DFT results

## Sr32HfV7N32 (P1)
DFT (r2SCAN) results
heat of formation: -1.11 eV per atom

## hexagonal ScI3 (No. 194)
r2SCAN+rVV10 results
heat of formation: -1.29 eV per atom
experimental value: ScI3 (FeCl3 type, R-3): formation enthalpy -552 kJ/mol (298 K)

## monoclinic Ba2Cu2HfSe5 (No. 12)
DFT (r2SCAN) results
heat of formation: -1.50 eV per atom

## tetragonal BiGa15Te8Se32 (No. 82)
DFT (r2SCAN) results
heat of formation: -0.48 eV per atom